Al1 Ga3 N1 P3 (space group Pmm2) was studied in MACE-MPA-0 (machine-learned potential), where its volume equals 17.9 Å³/atom. Cs2 Pd1 Se2 (space group Immm) was studied in PBEsol (remark: doubtful), where its mean electron mass equals 0.95 m_e. Within MACE-MPA-0 (machine-learned potential), Ba1 Lu2 O4 (space group Cmcm) is found to have a volume of 15.2 Å³/atom. Within r2SCAN, Pb1 S6 Sn5 (space group C2/m) is found to have a lowest optical phonon at the zone centre (negative if imaginary) of -83.58 cm⁻¹. Pt6 Si4 Zr1 (space group P-6m2) was studied in r2SCAN, where its energy of formation equals -0.81 eV/atom. Within GLLB-SC, F6 In1 Na1 Sr1 (space group P312) is found to have a calculated band gap of 10.13 eV. rhombohedral CdSnO3 (+0.75% uniaxial strain along [11-20]) was studied in PBEsol (remark: without LO-TO splitting), where its top optical phonon equals 594 cm-1. Within rVV10, S2 Sb2 Se1 (space group R-3m) (-2.25% biaxial strain in the (0001) plane) is found to have a lowest optical phonon at the zone centre (negative if imaginary) of 53.26 cm⁻¹. NaTl4Br3I2 (space group C2/m) was studied in PET-MAD-S 1.6 (machine-learned potential) (remark: without LO-TO splitting), where its top optical phonon equals 173 cm-1. Within r2SCAN, Mg5 O6 Zn1 (space group P31m) is found to have an energy of mixing from ZnO and MgO in the P63mc structure of -2.870 meV/atom. Within SevenNet-l3i5 (machine-learned potential), HfZr2TiO8 (space group I-42m) is found to have a volume of 11.3 Å³/atom. rocksalt CsF (+0.75% biaxial strain in the (001) plane) was studied in r2SCAN, where its energy relative to the unstrained cell equals 0.261 meV/atom and its mean in-plane stress, positive in tension equals 0.415 GPa.